r2SCAN+rVV10 with independent particles and HSE06's gap run on gallium tin selenide Ga₂SnSe₃ (space group R3m, rhombohedral) finished: polarization anisotropy of the absorption onset = 1.12 eV, IPA optical dielectric constant = 7.66, theoretical maximum solar cell efficiency for a film 500 nm thick = 19.0 %, abs. coeff. (589 nm) = 1.32 per μm
r2SCAN+rVV10 with independent particles and HSE06's gap run on MgP₃Te (space group P2₁, monoclinic) finished: polarization anisotropy of the absorption onset = 1.48 eV, IPA optical dielectric constant = 7.86, theoretical maximum solar cell efficiency for a film 500 nm thick = 25.2 %, abs. coeff. (589 nm) = 3.17 per μm
r2SCAN+rVV10 with independent particles and HSE06's gap run on Ca₁₀Li₂S₁₈Si₄Sr₅ (space group R3̄m, rhombohedral) finished: polarization anisotropy of the absorption onset = 2.22 eV, theoretical maximum solar cell efficiency for a film 500 nm thick = 25.8 %
r2SCAN+rVV10 with independent particles and HSE06's gap run on In4Te7Se3 (space group Pm), gap: HSE06, wavelength: 1310, thickness: 500 finished: polarization anisotropy of the absorption onset = 0.31 eV, abs. coeff. (1310 nm) = 0.00 per μm, theoretical maximum solar cell efficiency for a film 500 nm thick = 22.9 %, IPA optical dielectric constant = 11.31
r2SCAN+U with independent particles and r2SCAN+U's gap run on ilmenite-type CuVO3 (space group R-3) finished: polarization anisotropy of the absorption onset = 0.08 eV, IPA optical dielectric constant = 18.97, abs. coeff. (589 nm) = 63.34 per μm, theoretical maximum solar cell efficiency for a film 30 nm thick = 18.6 %
r2SCAN with independent particles and r2SCANh's gap run on Mo4SiO8 (space group F-43m), gap: own, wavelength: 589, thickness: 500 finished: polarization anisotropy of the absorption onset = 0.00 eV, abs. coeff. (589 nm) = 0.00 per μm, theoretical maximum solar cell efficiency for a film 500 nm thick = 16.4 %, IPA optical dielectric constant = 8.98
r2SCAN with independent particles and HSE06's gap run on FK₅O₂₇V₁₀ (space group Pm, monoclinic), gap: HSE06, wavelength: 589, thickness: 500 finished: polarization anisotropy of the absorption onset = 0.59 eV, abs. coeff. (589 nm) = 0.00 per μm, theoretical maximum solar cell efficiency for a film 500 nm thick = 1.3 %, IPA optical dielectric constant = 4.02, ν_d = 13.1
r2SCAN with independent particles and HSE06's gap run on calcium iridium oxide Ca₃IrO₆ (space group R3̄, rhombohedral) finished: polarization anisotropy of the absorption onset = 0.01 eV, IPA optical dielectric constant = 4.87, theoretical maximum solar cell efficiency for a film 30 nm thick = 7.1 %, abs. coeff. (589 nm) = 0.00 per μm
r2SCAN with independent particles and HSE06's gap run on CdCu₂GeSe₂Te₂ (space group C2, monoclinic) finished: polarization anisotropy of the absorption onset = 0.12 eV, IPA optical dielectric constant = 10.09, theoretical maximum solar cell efficiency for a film 500 nm thick = 28.8 %, abs. coeff. (589 nm) = 22.98 per μm
r2SCAN with independent particles and HSE06's gap run on titanium oxide TiO₂ (space group Pbcn, orthorhombic), gap: HSE06, wavelength: 589, thickness: 500 finished: polarization anisotropy of the absorption onset = 0.14 eV, abs. coeff. (589 nm) = 0.00 per μm, theoretical maximum solar cell efficiency for a film 500 nm thick = 0.0 %, IPA optical dielectric constant = 5.89, ν_d = 17.8 [experiment: TiO2 (rutile, P42/mnm): electronic permittivity 7.3 (square of refractive index)]
r2SCAN+rVV10 with independent particles and HSE06's gap run on Cd2AsI (space group P-4m2) finished: polarization anisotropy of the absorption onset = 0.01 eV, IPA optical dielectric constant = 6.99, theoretical maximum solar cell efficiency for a film 500 nm thick = 30.9 %, abs. coeff. (589 nm) = 5.99 per μm
r2SCAN with independent particles and HSE06's gap run on GaO (space group P63/mmc) finished: polarization anisotropy of the absorption onset = 1.54 eV, IPA optical dielectric constant = 4.67, theoretical maximum solar cell efficiency for a film 500 nm thick = 10.5 %, abs. coeff. (589 nm) = 0.00 per μm
r2SCAN+rVV10 with independent particles and HSE06's gap run on AsGaHI (space group P3m1, trigonal) finished: polarization anisotropy of the absorption onset = 2.00 eV, IPA optical dielectric constant = 6.37, theoretical maximum solar cell efficiency for a film 500 nm thick = 28.4 %, abs. coeff. (589 nm) = 2.03 per μm
r2SCAN+U with independent particles and r2SCAN+U's gap run on CuFeKO₈P₂ (space group P2₁/c, monoclinic) finished: polarization anisotropy of the absorption onset = 0.01 eV, IPA optical dielectric constant = 3.53, abs. coeff. (589 nm) = 2.70 per μm, theoretical maximum solar cell efficiency for a film 30 nm thick = 6.1 %
r2SCAN+rVV10 with independent particles and HSE06's gap run on I₂Mg₃Te₂ (space group P3̄m1, trigonal) finished: polarization anisotropy of the absorption onset = 0.33 eV, IPA optical dielectric constant = 5.93, theoretical maximum solar cell efficiency for a film 500 nm thick = 1.4 %, abs. coeff. (589 nm) = 0.00 per μm
r2SCAN with independent particles and HSE06's gap run on IrAlSi6 (space group R-3), gap: HSE06, wavelength: 633, thickness: 500 finished: polarization anisotropy of the absorption onset = 0.08 eV, abs. coeff. (633 nm) = 8.52 per μm, theoretical maximum solar cell efficiency for a film 500 nm thick = 15.7 %, IPA optical dielectric constant = 20.41
r2SCAN with independent particles and HSE06's gap run on As₂BrGa₂H (space group P3m1, trigonal) finished: polarization anisotropy of the absorption onset = 1.40 eV, IPA optical dielectric constant = 7.06, theoretical maximum solar cell efficiency for a film 500 nm thick = 20.4 %, abs. coeff. (589 nm) = 1.23 per μm
r2SCAN with independent particles and HSE06's gap run on calcium niobium oxide CaNb₂O₆ (space group P3̄, trigonal), gap: HSE06, wavelength: 589, thickness: 500 finished: polarization anisotropy of the absorption onset = 0.02 eV, abs. coeff. (589 nm) = 0.00 per μm, theoretical maximum solar cell efficiency for a film 500 nm thick = 0.0 %, IPA optical dielectric constant = 4.19, ν_d = 31.2
r2SCAN with independent particles and HSE06's gap run on Ga5As5H5I2BrCl2 (space group Pmn21) finished: polarization anisotropy of the absorption onset = 0.97 eV, IPA optical dielectric constant = 5.43, theoretical maximum solar cell efficiency for a film 500 nm thick = 11.8 %, abs. coeff. (589 nm) = 0.00 per μm
r2SCAN with independent particles and HSE06's gap run on witherite (BaCO3) (space group Pnma), gap: HSE06, wavelength: 589, thickness: 500 finished: polarization anisotropy of the absorption onset = 1.28 eV, abs. coeff. (589 nm) = 0.00 per μm, theoretical maximum solar cell efficiency for a film 500 nm thick = 0.0 %, IPA optical dielectric constant = 2.69, ν_d = 65.1
r2SCAN+U with independent particles and HSE06's gap run on titanium niobium vanadium oxide TiNb₆V₄O₁₄ (space group C2/c, monoclinic), gap: HSE06, wavelength: 589, thickness: 500 finished: polarization anisotropy of the absorption onset = 0.42 eV, abs. coeff. (589 nm) = 7.29 per μm, theoretical maximum solar cell efficiency for a film 500 nm thick = 23.7 %, IPA optical dielectric constant = 8.95
r2SCAN with independent particles and HSE06's gap run on GaIn₂S₃Si (space group P3̄m1, trigonal) finished: polarization anisotropy of the absorption onset = 1.52 eV, IPA optical dielectric constant = 7.22, theoretical maximum solar cell efficiency for a film 500 nm thick = 24.6 %, abs. coeff. (589 nm) = 1.58 per μm
r2SCAN with independent particles and r2SCANh's gap run on Ca2FeOsO6 (space group P21/c), gap: own, wavelength: 589, thickness: 50 finished: polarization anisotropy of the absorption onset = 0.04 eV, abs. coeff. (589 nm) = 0.00 per μm, theoretical maximum solar cell efficiency for a film 50 nm thick = 13.3 %, IPA optical dielectric constant = 6.51
r2SCAN+rVV10 with independent particles and HSE06's gap run on BrMgTe (space group P2/m, monoclinic) finished: polarization anisotropy of the absorption onset = 0.17 eV, IPA optical dielectric constant = 5.35, theoretical maximum solar cell efficiency for a film 500 nm thick = 7.8 %, abs. coeff. (589 nm) = 0.38 per μm